Computed values

- PbHgSTe (space group R3m): HSE06 calculated band-gap energy 0.68 eV
- magnesium aluminate (space group R3m), -3.6% strain along the [112̄0] axis, no transverse cell relaxation: HSE06 calculated band-gap energy 6.81 eV
- Hg₂STe (space group R3m): HSE06 calculated band-gap energy 0.00 eV
- strontium palladium zinc germanide (Sr₂Pd₃ZnGe₄) (space group P4̄m2): WC calculated band-gap energy 0.00 eV